First-principles data

r2SCAN gives MoAl3 (C2/m) an imaginary part of the interband dielectric function at 0.5 eV of 5.2, an imaginary part of the interband dielectric function at 0.75 eV of 9.2, an imaginary part of the interband dielectric function at 1 eV of 14, an imaginary part of the interband dielectric function at 1.25 eV of 14, an imaginary part of the interband dielectric function at 1.5 eV of 17 and an imaginary part of the interband dielectric function at 2 eV of 20.
r2SCAN gives Sr<sub>2</sub>Rh<sub>3</sub>Cu (R-3m) a plasma energy of 3.24 eV, a Fermi-surface rms average of v<sub>F</sub> of 3.56 ×10⁵ m/s, a figure of merit ρ<sub>0λ</sub> of 20.0 ×10⁻¹⁶ Ω m², a minimum unscreened plasma frequency of 1.02 eV, a plasma frequency along the direction where it is highest of 3.91 eV and a product of resistivity and electron mean free path along the most favourable axis of 13.9 ×10⁻¹⁶ Ω m².
r2SCAN predicts that Ra<sub>2</sub>GdTaO<sub>6</sub> (Fm-3m) has a m(Gd) of 6.85 μ_B.
r2SCAN predicts that Sr6Nb7O21 (R-3) has a DOS at E<sub>F</sub> of 0.22 per eV per atom.